DFT results

Within GFN1-xTB (tight binding), a gallium atom occupying a germanium lattice site (GaGe) (next to 2 C and 2 Ge) in tetragonal CGe4Si [I-4m2] (1 out of 20) is found to have an electronic DOS in a window of about ±0.4 eV centered on the Fermi energy of 0.208 states/eV per atom.
Within optPBE-vdW, a neutral calcium interstitial (Ca_i) in monoclinic Al8BaCa3 [Cm] (36-atom simulation cell) is found to have an electronic DOS in a window of about ±0.4 eV centered on the Fermi energy of 0.504 states/eV per atom.
A calcium atom occupying a magnesium lattice site (CaMg) in orthorhombic Mg2PdSc [Cmcm] (1 out of 12) was studied in hybrid DFT (HSE06), where its electronic DOS in a window of about ±0.4 eV centered on the Fermi energy equals 0.521 states/eV per atom.
cubic Cd7MgSi4 [P-43m] was studied in hybrid DFT (HSE06), where its electronic DOS in a window of about ±0.4 eV centered on the Fermi energy equals 0.135 states/eV per atom.